Calculated properties

Q: What does DFT-LDA give for GeBiSbSe4 (Pm) (remark: doubtful: the gap is so narrow that the bands may be inverted)?
A: The mh* (harmonic average over directions) is 0.304 m0.

Q: What does GGA-PBEsol give for a neutral Ba vacancy (site 2 of 2) in Ba₃Hf₂ZrO₉ (No. 164) (supercell of 45 atoms)?
A: The total magnetic moment per cell is 1.993 Bohr magnetons and the max. atomic spin moment ms is 0.100 Bohr magnetons.

Task: estimate the GGA-PBEsol result for BaAgZn₂ (No. 166).
Answer: calculated VBM–CBM gap 0.00 eV

Task: estimate the r²SCAN result for the (010) surface of SrMg5In2 (Immm) (13.0 Å film).
Answer: γ_surf 0.66 J m-2

Q: What does r2SCAN+rVV10 give for a neutral Ge vacancy (site 2 of 3) in Sn₂Si₄C₃Ge₃ (No. 6) (supercell of 24 atoms)?
A: The mean density of states in a window of roughly ±0.4 eV centred on EF is 0.177 states/eV per atom.

Task: estimate the r²SCAN result for a Ge dopant on a Mg site (6-fold site) in Mg₃Nb₆O₁₁ (No. 164) (1 out of 6).
Answer: ΔE_sub 5.30 eV

Q: What does DFT-LDA give for a neutral Al vacancy (site 3 of 3) in Ga₂Al₅P₇ (No. 44) (supercell of 28 atoms)?
A: The calculated width of the largest electronic gap close to EF is 0.961 eV and the calculated gap between the highest occupied and lowest unoccupied levels is 0.000 eV.

Q: What does HSE give for Ta3Ru (Fm-3m)?
A: The mean density of states in a window of roughly ±0.4 eV centred on EF is 0.571 states/eV per atom.

Q: What does WC give for the (110) surface of SrBiBS4 (C2/m) (11.2 Å film) (remark: doubtful: it includes the strain energy of another functional's geometry)?
A: The γ_surf is 0.42 J m-2.

Q: What does HSE give for a (11-20) slab of Ta₂Nb₂C₃ (thickness: approx. 8 Å, indexing: ordered cell, substitution: V for outermost Ta)?
A: The calculated VBM–CBM gap is 0.00 eV.

Q: What does rev-vdW-DF2 give for ordered Ga₀.₂Al₀.₈N (100) (No. 82) (3.5 Å thick film)?
A: The E_vac − E_VBM is 5.72 eV.

Q: What does ωB97X give for a P dopant on an O site in BaSr₂GaO₄F (No. 140) (1 out of 16) (remark: doubtful)?
A: The calculated width of the largest electronic gap close to EF is 7.149 eV.

Q: What does HSE06+D3(BJ) give for ZrMoS₂Te₂ (No. 8) (remark: doubtful: it includes the strain energy of another functional's geometry)?
A: The formation energy is -0.86 eV atom⁻¹.

Q: What does HSE give for LaIrAl₂ (11-20) (No. 160) (4.4 Å thick film)?
A: The mean density of states in a window of roughly ±0.2 eV centred on EF is 0.616 states/eV per atom.

Task: estimate the HSE result for lanthanum sulfide (010) (No. 12) (6.3 Å thick film).
Answer: EA 2.25 eV

Q: What does GGA-PBEsol give for a neutral Co vacancy (site 3 of 3) in ordered Ta₀.₅Nb₀.₅Co₂ (No. 187) (36-atom simulation cell, with respect to the elemental phases)?
A: The formation energy E_f is 2.30 eV.